Calculated properties

* 5-fold site of α-AlF3(01-12), reaction Al(C2H5)2* + F* + C2H6(g) → Al(C2H5)3* + HF(g) at a top Al atom (originally bonded to 5 F), 1.92 nm² cell: r2SCAN+rVV10 (remark: not checked against measurements; a state may be metastable) ligand uptake energy (negative = exothermic) 2.67 eV
* F-covered bixbyite Y2O3(111) with 3.1 F atoms per nm², reaction Y(CH3)2* + F* + CH4(g) → Y(CH3)3* + HF(g) at a top Y atom (originally bonded to 3 O and 3 F), 1.94 nm² cell: ωB97M-V//r2SCAN+rVV10 (remark: not checked against measurements; a state may be metastable) ligand uptake energy (negative = exothermic) 3.05 eV
* amorphous HfO2 with 6.7×10¹⁴ F atoms/cm², reaction HfI3* + F* + SiI4(g) → HfI4* + SiFI3(g) at a top Hf atom (originally bonded to 5 F and 1 O), 1.19 nm² cell: r2SCAN+rVV10 (remark: not checked against measurements; a state may be metastable; one patch of a glass that a learned potential made; the surface is metastable, as it has a lower form) ligand uptake energy (negative = exothermic) -0.24 eV
* GaF3(01-12) surface with one added formula unit of GaF3, reaction GaCl* + F* + HCl(g) → GaCl2* + HF(g) at the added Ga atom (originally bonded to 6 F), 2.01 nm² cell: HSE06-D3(BJ)//r2SCAN+rVV10 (remark: not checked against measurements) ligand uptake energy (negative = exothermic) -0.26 eV
* clean (10-10)-oriented slab of wurtzite ZnO, reaction ZnCl2(N2H4)* + N2H4(g) → ZnCl2(N2H4)2* at a top Zn atom (originally bonded to 3 O), 1.34 nm² cell: RPBE//r2SCAN+rVV10 (remark: not checked against measurements; a state may be metastable; the last uptake includes an O atom's return to its site) ligand uptake energy (negative = exothermic) -0.35 eV
* NiCl2(10-14) slab, reaction Ni* + NH3(g) → Ni(NH3)* at a top Ni atom (originally bonded to 5 Cl), 1.44 nm² cell: rev-vdW-DF2//r2SCAN+rVV10 (remark: not checked against measurements) ligand uptake energy (negative = exothermic) -1.14 eV
* bare hexagonal La2O3(0001), reaction La(acac)2* + Hacac(g) → La(acac)3* + H* (on O) at a top La atom (originally bonded to 6 O), 1.20 nm² cell: r2SCAN+rVV10 (remark: not checked against measurements; a state may be metastable; crowded by its periodic images) ligand uptake energy (negative = exothermic) -2.20 eV
* fluorinated m-ZrO2(-111) with 18.0 F/nm², reaction ZrH2* + F* + SiH4(g) → ZrH3* + SiH3F(g) at a top Zr atom (originally bonded to already come out onto the surface, 6.4 Å from its site, and has 6 F), in a rebuilt form of the surface, 1.33 nm² cell: r2SCAN+rVV10 (remark: not checked against measurements; includes a rearrangement of the surface; the surface has many rebuilt forms, and lower ones may exist; the surface is metastable, as it has a lower form) ligand uptake energy (negative = exothermic) 0.64 eV
* Ni(111) with an adatom, reaction Ni(hfac)* + Hhfac(g) → Ni(hfac)2* + 0.5 H2(g) at the added Ni atom (originally bonded to 3 Ni), 1.30 nm² cell: RPBE//r2SCAN+rVV10 (remark: not checked against measurements; crowded by its periodic images) ligand uptake energy (negative = exothermic) 0.86 eV
* F-terminated α-Al2O3(0001) (10.2 F/nm²), reaction Al(acac)* + F* + Hacac(g) → Al(acac)2* + HF(g) at a top Al atom (originally bonded to 3 F and 3 O), in a rebuilt form of the surface, 1.37 nm² cell: HSE06-D3(BJ)//r2SCAN+rVV10 (remark: not checked against measurements; crowded by its periodic images; the starting site has a lower form; the surface has many rebuilt forms, and lower ones may exist) ligand uptake energy (negative = exothermic) -0.64 eV
* ScF3(100) at its sixfold site, reaction Sc* + F* + Sn(acac)2(g) → Sc(acac)* + SnF(acac)(g) at a top Sc atom (originally bonded to 6 F), 1.62 nm² cell: RPBE//r2SCAN+rVV10 (remark: not checked against measurements) ligand uptake energy (negative = exothermic) -0.72 eV
* CuI(110) slab, reaction Cu* + pyridine(g) → Cu(py)* (py = pyridine) at a top Cu atom (originally bonded to 3 I), 1.52 nm² cell: ωB97M-V//r2SCAN+rVV10 (remark: not checked against measurements; includes a rearrangement of the surface) ligand uptake energy (negative = exothermic) -0.93 eV
* fluorinated β-Ga2O3 (010) surface with an F coverage of 11.6 nm⁻², reaction GaBr* + F* + HBr(g) → GaBr2* + HF(g) at a top Ga atom (originally bonded to 3 F and 2 O), 1.37 nm² cell: rev-vdW-DF2//r2SCAN+rVV10 (remark: not checked against measurements; a state may be metastable; the surface is metastable, as it has a lower form) ligand uptake energy (negative = exothermic) -0.05 eV
* MgCl2(10-14) slab, reaction Mg* + pyridine(g) → Mg(py)* (py = pyridine) at a top Mg atom (originally bonded to 5 Cl), 1.56 nm² cell: ωB97M-V//r2SCAN+rVV10 (remark: not checked against measurements) ligand uptake energy (negative = exothermic) -1.30 eV
* bare (110) surface of rutile TiO2, reaction Ti(OCH3)3* + CH3OH(g) → Ti(OCH3)4* + H* (on O) at a top Ti atom (originally bonded to 5 O), 1.15 nm² cell: RPBE//r2SCAN+rVV10 (remark: not checked against measurements; a state may be metastable; sensitive to the slab's thickness) ligand uptake energy (negative = exothermic) 0.23 eV
* bare CaO(100), reaction Ca(acac)* + Hacac(g) → Ca(acac)2* + H* (on O) at a top Ca atom (originally bonded to 5 O), 1.37 nm² cell: ωB97M-V//r2SCAN+rVV10 (remark: not checked against measurements) ligand uptake energy (negative = exothermic) -2.23 eV
* amorphous HfOF2, reaction HfCl3* + F* + SiCl4(g) → HfCl4* + SiFCl3(g) at a top Hf atom (originally bonded to 6 F), 1.39 nm² cell: rev-vdW-DF2//r2SCAN+rVV10 (remark: not checked against measurements; a state may be metastable; one site of one small amorphous model) ligand uptake energy (negative = exothermic) 0.07 eV
* ZrF4(100) in the β phase, reaction Zr(C2H5)2* + F* + C2H6(g) → Zr(C2H5)3* + HF(g) at a top Zr atom (originally bonded to 6 F), 1.54 nm² cell: RPBE//r2SCAN+rVV10 (remark: not checked against measurements) ligand uptake energy (negative = exothermic) 2.99 eV
* SnF4(001), reaction Sn* + pyridine(g) → Sn(py)* (py = pyridine) at a top Sn atom (originally bonded to 6 F), 1.65 nm² cell: rev-vdW-DF2//r2SCAN+rVV10 (remark: not checked against measurements) ligand uptake energy (negative = exothermic) -1.98 eV
* InF3(01-12) slab, reaction InBr* + F* + HBr(g) → InBr2* + HF(g) at a top In atom (originally bonded to 6 F), 1.17 nm² cell: rev-vdW-DF2//r2SCAN+rVV10 (remark: not checked against measurements; a state may be metastable) ligand uptake energy (negative = exothermic) -0.12 eV
* ZnF2(110) slab, reaction Zn(hfac)* + F* + Hhfac(g) → Zn(hfac)2* + HF(g) at a top Zn atom (originally bonded to 5 F), 1.65 nm² cell: r2SCAN+rVV10 (remark: not checked against measurements; a state may be metastable) ligand uptake energy (negative = exothermic) 0.50 eV
* amorphous AlOF, reaction Al(hfac)* + F* + Hhfac(g) → Al(hfac)2* + HF(g) at a top Al atom (originally bonded to 4 F and 2 O), in a rebuilt form of the surface, 1.39 nm² cell: r2SCAN+rVV10 (remark: not checked against measurements; a state may be metastable; one site of one small amorphous model) ligand uptake energy (negative = exothermic) 0.60 eV
* fluorinated m-ZrO2(-111) with 18.0 F/nm², reaction Zr* + TMEDA(g) → Zr(TMEDA)* (TMEDA = tetramethylethylenediamine) at a top Zr atom (originally bonded to already come out onto the surface, 6.4 Å from its site, and has 6 F), in a rebuilt form of the surface, 1.33 nm² cell: RPBE//r2SCAN+rVV10 (remark: not checked against measurements; the surface has many rebuilt forms, and lower ones may exist; the surface is metastable, as it has a lower form) ligand uptake energy (negative = exothermic) 0.34 eV
* CoCl2(10-14) slab, reaction Co(hfac)* + Cl* + Hhfac(g) → Co(hfac)2* + HCl(g) at a top Co atom (originally bonded to 5 Cl), 1.49 nm² cell: RPBE//r2SCAN+rVV10 (remark: not checked against measurements; crowded by its periodic images) ligand uptake energy (negative = exothermic) 1.09 eV